With r2SCAN meta-GGA, we obtain for the (001) face of Pt2PdCaO6 [Cmmm, orthorhombic] (top layer a half layer of Pt2O2, then CaPdO4) an outward displacement of the outermost Pt atoms relative to the slab centre of -0.34 Å and an outward displacement of the outermost O atoms relative to the slab centre of 0.71 Å. Calculations on Cd on In's site next to Zn on In's site in zinc-blende InP [F-43m] with HSE06 hybrid DFT (remark: the host may rearrange around Cd_In–Zn_In(0)) yield an association energy ((Cd_In-Zn_In)^{0} from Cd_In^{1-} + Zn_In^{1-} + 2 h⁺, > 0 is attractive) of 0.22 eV.